Calculated properties

Within DFT (r2SCAN), an additional H atom in a-Ru37Ta37N26 (averaged over structural models) (remark: not checked against measurements; a learned potential made the glass) is found to have a zero-point vibrational correction to the heat of solution at the most favorable site, from H2 gas of 0.08 eV, a ZPE correction to the permeation activation energy, relative to gaseous H2 of 0.08 eV and a ZPE correction to the diffusion activation energy of 0.01 eV.